Simulation summary

[r2SCAN meta-GGA] tetragonal YPt₂Cu₂ (I4/mmm), neutral Pt vacancy (VPt), 25-atom simulation cell: density of states within about 0.4 eV of the Fermi level = 0.321 states/eV per atom